[DFT-r2SCAN] HfMgZn2 [No. 225]: calculated density = 8.090 g/cc, mean NN distance = 2.812 Å, a = 6.494 Å, avg. NN distance at the Hf site (8 neighbors) = 2.812 Å
[DFT-r2SCAN] BaCdCu2P2 [No. 164]: calculated density = 6.256 g/cc, mean NN distance = 2.595 Å, a = 4.094 Å
[DFT-PBEsol] AgAu2In2Ni3 [No. 21]: calculated density = 12.46 g/cc, mean NN distance = 2.715 Å, a = 5.510 Å, lattice parameter b = 7.945 Å, lattice parameter c = 5.526 Å, average distance from Ag to its 12 nearest neighbors = 2.790 Å
[DFT-r2SCAN] IrMoTiW [No. 216]: calculated density = 14.18 g/cc, mean NN distance = 2.704 Å, a = 6.245 Å, avg. NN distance at the W site (8 neighbors) = 2.704 Å
[DFT-HSE06] KLi2NaTe2 [No. 99]: calculated density = 3.308 g/cc, mean NN distance = 3.021 Å, a = 4.686 Å, lattice parameter c = 7.570 Å, avg. NN distance at the Te site (4 neighbors) = 2.826 Å
[DFT-HSE06] AlO3Sc [No. 31]: calculated density = 2.443 g/cc, mean NN distance = 1.775 Å, a = 3.184 Å, lattice parameter b = 5.052 Å, lattice parameter c = 10.13 Å, avg. NN distance at the Sc site (4 neighbors) = 1.968 Å; vs lab value: AlO3Sc (perovskite, Pnma): density 4.28 g/cm³
[DFT-r2SCAN] In2Ti2ZnZr [No. 139]: calculated density = 7.123 g/cc, mean NN distance = 2.909 Å, a = 4.242 Å, lattice parameter c = 24.98 Å, average distance from Zr to its 12 nearest neighbors = 2.976 Å, average distance from Ti to its 12 nearest neighbors = 2.986 Å
[DFT-r2SCAN] MoPdW2 [No. 123]: calculated density = 15.19 g/cc, mean NN distance = 2.725 Å, a = 3.272 Å, lattice parameter c = 5.821 Å, avg. NN distance at the W site (14 neighbors) = 2.912 Å
[DFT-r2SCAN] CGe2Si5 [No. 25]: calculated density = 3.459 g/cc, mean NN distance = 2.235 Å, a = 3.680 Å, lattice parameter b = 3.688 Å, lattice parameter c = 10.53 Å, avg. NN distance at the C site (4 neighbors) = 2.088 Å
[DFT-r2SCAN] AlCu2Mo [No. 99]: calculated density = 7.871 g/cc, mean NN distance = 2.543 Å, a = 2.748 Å, lattice parameter c = 6.986 Å, avg. NN distance at the Mo site (12 neighbors) = 2.729 Å
[DFT-r2SCAN] MnFeZn2 [Fm-3m]: calculated density = 7.512 g/cc, mean NN distance = 2.588 Å, a = 5.977 Å, avg. NN distance at the Zn site (8 neighbors) = 2.588 Å
[DFT-r2SCAN] AlAu3 [Pm-3m]: calculated density = 15.26 g/cc, mean NN distance = 2.876 Å, a = 4.067 Å, avg. NN distance at the Au site (12 neighbors) = 2.876 Å
[DFT-r2SCAN] O8PbSi2Sn [No. 12]: calculated density = 6.876 g/cc, mean NN distance = 1.842 Å, a = 9.066 Å, lattice parameter b = 5.975 Å, lattice parameter c = 4.549 Å, conventional unit cell angle β = 91.69 degrees
[DFT-PBEsol] CaGaH5 [P21]: calculated density = 2.703 g/cc, mean NN distance = 1.793 Å, a = 4.546 Å, lattice parameter b = 3.956 Å, lattice parameter c = 7.846 Å, conventional unit cell angle β = 90.05 degrees
[DFT-HSE06] NbO4Sc [No. 14]: calculated density = 4.735 g/cc, mean NN distance = 1.979 Å, a = 5.688 Å, lattice parameter b = 4.772 Å, lattice parameter c = 5.672 Å, conventional unit cell angle β = 113.1 degrees
[DFT-r2SCAN] Al4As6GaIn [No. 156]: calculated density = 4.325 g/cc, mean NN distance = 2.473 Å, a = 4.051 Å, lattice parameter c = 20.05 Å, average distance from the As site to its first coordination shell = 2.484 Å
[DFT-r2SCAN] Ag3BiO6Tl2 [No. 12]: calculated density = 8.473 g/cc, mean NN distance = 2.132 Å, a = 6.067 Å, lattice parameter b = 10.50 Å, lattice parameter c = 6.690 Å, conventional unit cell angle β = 107.4 degrees
[DFT-r2SCAN] CuRbTe [No. 194]: calculated density = 4.942 g/cc, mean NN distance = 2.961 Å, a = 4.467 Å, lattice parameter c = 10.76 Å, avg. NN distance at the Rb site (12 neighbors) = 3.726 Å
[DFT-r2SCAN] K2MgZnAu2Se4 [C222]: calculated density = 5.389 g/cc, mean NN distance = 2.674 Å, a = 6.272 Å, lattice parameter b = 13.79 Å, lattice parameter c = 6.253 Å, average distance from Mg to its 4 nearest neighbors = 2.601 Å
[DFT-r2SCAN] AlMn [No. 221], +1.6% biaxial strain in the (110) plane: calculated density = 4.737 g/cc, mean NN distance = 2.633 Å, min. Al–1NN distance = 2.633 Å, d_max from Al to its first coordination shell = 2.672 Å, strain along the (110) plane normal = -0.651 %; vs lab value: unstrained AlMn (τ (L1_0), P4/mmm): density 5.2 g/cm³
[DFT-r2SCAN] C3Sc8Si3 [No. 5]: calculated density = 3.299 g/cc, mean NN distance = 2.330 Å, a = 10.89 Å, lattice parameter b = 7.653 Å, lattice parameter c = 7.735 Å, conventional unit cell angle β = 131.5 degrees
[DFT-r2SCAN] In5S3Sb3 [No. 25]: calculated density = 4.699 g/cc, mean NN distance = 2.581 Å, a = 4.395 Å, lattice parameter b = 13.11 Å, lattice parameter c = 6.350 Å, average distance from the S site to its first coordination shell = 2.531 Å
[DFT-PBEsol] Sm2YZn [No. 99]: calculated density = 6.729 g/cc, mean NN distance = 3.184 Å, a = 3.591 Å, lattice parameter c = 8.709 Å, avg. NN distance at the Zn site (12 neighbors) = 3.245 Å
[DFT-HSE06] NaTe [R3m]: calculated density = 3.852 g/cc, mean NN distance = 3.002 Å, a = 4.995 Å, lattice parameter c = 18.03 Å, average distance from the Te site to its first coordination shell = 2.813 Å
[DFT-r2SCAN] AuNiTa2 [No. 99]: calculated density = 16.12 g/cc, mean NN distance = 2.678 Å, a = 3.243 Å, lattice parameter c = 6.048 Å, avg. NN distance at the Ta site (14 neighbors) = 2.954 Å
[DFT-r2SCAN] Ge3O8Ti [No. 47]: calculated density = 5.647 g/cc, mean NN distance = 1.893 Å, a = 2.889 Å, lattice parameter b = 6.321 Å, lattice parameter c = 6.339 Å, avg. NN distance at the Ti site (6 neighbors) = 1.937 Å
[DFT-r2SCAN] CdPtSn [F-43m]: calculated density = 10.87 g/cc, mean NN distance = 2.765 Å, a = 6.386 Å, avg. NN distance at the Cd site (4 neighbors) = 2.765 Å
[DFT-r2SCAN] Al2As4In3Sb [No. 160]: calculated density = 4.967 g/cc, mean NN distance = 2.562 Å, a = 4.255 Å, lattice parameter c = 52.45 Å, avg. NN distance at the Sb site (4 neighbors) = 2.749 Å
[DFT-r2SCAN] MgO4ScW [No. 74]: calculated density = 6.620 g/cc, mean NN distance = 1.987 Å, a = 5.579 Å, lattice parameter b = 6.415 Å, lattice parameter c = 8.888 Å, average distance from W to its 6 nearest neighbors = 2.112 Å
[DFT-r2SCAN] CuF6Mn [No. 148] (remark: not the ground state): calculated density = 4.202 g/cc, mean NN distance = 1.836 Å, a = 4.915 Å, lattice parameter c = 13.17 Å, avg. NN distance at the Cu site (6 neighbors) = 1.980 Å
[DFT-r2SCAN] C3Ge2Zr [No. 44]: calculated density = 5.607 g/cc, mean NN distance = 2.016 Å, a = 3.334 Å, lattice parameter b = 10.23 Å, lattice parameter c = 4.734 Å, avg. NN distance at the Ge site (4 neighbors) = 2.003 Å
[DFT-r2SCAN] AgAuLa2 [No. 38]: calculated density = 8.585 g/cc, mean NN distance = 3.146 Å, a = 4.868 Å, lattice parameter b = 3.995 Å, lattice parameter c = 11.59 Å, avg. NN distance at the Ag site (9 neighbors) = 3.191 Å